Computed values

1. amorphous phase of InGaZnO4 (270 K/ps quench), In atom (bonded to 5 O; to 6 O without the defect; 3.82 Å from the defect) at an O vacancy (charge +2; the missing O was bonded to 2 In and 1 Ga; nearest metals Ga at 2.1 Å, In at 2.4 Å, In at 2.8 Å, Ga at 3.5 Å and In at 3.8 Å): r²SCAN (remark: not checked against measurements; a learned potential made the glass; includes a lasting rearrangement of the glass; without the cell's charged background, about 0.2 eV higher per unit of positive charge; with the core hole its sign may differ) initial-state In 1s binding-energy shift (relative to its element's mean in the defect-free film) 0.49 eV, initial-state In 1s binding-energy shift (relative to the same atom without the defect) 0.32 eV
2. amorphous oxide with a metal composition of In:Ga:Zn = 5:1:3, In atom (with a share of the trapped electrons; neighbours O at 2.15, 2.19, 2.23 and 2.34 Å; nearest metal Zn at 2.61 Å; 3.88 Å from the defect) at interstitial H (charge -1; as a hydroxyl; nearest metals Zn at 2.3 Å, Zn at 2.6 Å, Zn at 2.6 Å, In at 2.7 Å and Ga at 3.0 Å): r²SCAN (remark: not checked against measurements; a learned potential made the glass; it may ionize in a larger cell; metals trap two of the electrons, and in HSE06 such forms are almost never as stable as charge +1; without the cell's charged background, about 0.2 eV higher per unit of positive charge; with the core hole its sign may differ) initial-state In 1s binding-energy shift (relative to its element's mean in the defect-free film) 0.45 eV, initial-state In 1s binding-energy shift (relative to the same atom without the defect) 0.46 eV
3. amorphous oxide with a metal composition of In:Ga:Zn = 2:1:1, In atom (bonded to 7 O; 2.99 Å from the defect) at an O vacancy holding two H (charge +2; as one H on metal and a hydroxyl; the missing O was bonded to 3 In and 1 Zn; nearest metals Zn at 1.8 Å, In at 2.1 Å, In at 2.4 Å, In at 2.4 Å and Ga at 3.8 Å): r²SCAN (remark: not checked against measurements; a learned potential made the glass; without the cell's charged background, about 0.2 eV higher per unit of positive charge; with the core hole its sign may differ) initial-state In 1s binding-energy shift (relative to its element's mean in the defect-free film) 0.15 eV, initial-state In 1s binding-energy shift (relative to the same atom without the defect) 0.37 eV
4. amorphous oxide with a metal composition of In:Ga:Zn = 5:1:6, In atom (bonded to 4 O; 2.84 Å from the defect) at interstitial H (charge +1; as a hydroxyl; nearest metals Zn at 2.5 Å, Zn at 2.6 Å, In at 2.6 Å, In at 2.6 Å and In at 2.8 Å): r²SCAN (remark: not checked against measurements; a learned potential made the glass; without the cell's charged background, about 0.2 eV higher per unit of positive charge; with the core hole its sign may differ) initial-state In 1s binding-energy shift (relative to its element's mean in the defect-free film) 0.01 eV, initial-state In 1s binding-energy shift (relative to the same atom without the defect) 0.03 eV
5. amorphous oxide with a metal composition of In:Ga:Zn = 3:1:1, In atom (bonded to 6 O; 3.12 Å from the defect) at interstitial H (charge -1; as a hydroxyl; nearest metals In at 2.7 Å, In at 2.8 Å, In at 2.9 Å, In at 3.0 Å and Zn at 3.1 Å): r²SCAN (remark: not checked against measurements; a learned potential made the glass; metals trap two of the electrons, and in HSE06 such forms are almost never as stable as charge +1; includes a lasting rearrangement of the glass; without the cell's charged background, about 0.2 eV higher per unit of positive charge; with the core hole its sign may differ) initial-state In 1s binding-energy shift (relative to its element's mean in the defect-free film) 0.27 eV, initial-state In 1s binding-energy shift (relative to the same atom without the defect) 0.03 eV
6. amorphous oxide with a metal composition of In:Ga:Zn = 4:1:1, In atom (neighbours O at 2.04, 2.07, 2.12, 2.17 and 2.18 Å; nearest metal Zn at 2.98 Å; 2.54 Å from the defect) at interstitial H (charge +1; as a hydroxyl; nearest metals Ga at 2.5 Å, In at 2.5 Å, In at 2.5 Å, Zn at 2.7 Å and In at 3.3 Å): r²SCAN (remark: not checked against measurements; a learned potential made the glass; without the cell's charged background, about 0.2 eV higher per unit of positive charge; with the core hole its sign may differ) initial-state In 1s binding-energy shift (relative to its element's mean in the defect-free film) 0.26 eV, initial-state In 1s binding-energy shift (relative to the same atom without the defect) 0.44 eV